Calculated properties

Calculations on LiCaSb in Pnma with the Wannier-Mott model (on r²SCAN's masses and permittivity) yield an a_exc (Wannier-Mott) of 30.5 Å and an Eb (Wannier-Mott) of 0.026 eV.